Computed values

## AlB2P3 [Pmm2], Ge substituting for Al, 1 in 8
GGA-PBEsol results
remark: doubtful
ΔE_sub: 0.99 eV

## lithium ruthenium fluoride LiRuF6 [P312], neutral interstitial helium atom (He_i), 24-atom supercell, elemental reference states
r²SCAN results
formation enthalpy: 0.66 eV